HSE06 run on ordered Ga0.5Al0.5N in Pmn21, -4.5% biaxial strain in the (001) plane finished: calculated VBM–CBM gap = 4.4 eV
SCAN run on Ti2MoNi in Fm-3m, on the lattice of Ti2MoAl finished: calculated VBM–CBM gap = 0.0 eV